Computed values

tetragonal dibarium magnesium disilicate by a fit to the RPA's screening (on r2SCAN's bands) -> inverse screening radius 1.37 Å⁻¹
TiMoC2 in R-3m, (10-14) surface by r²SCAN -> workfunction 3.9 eV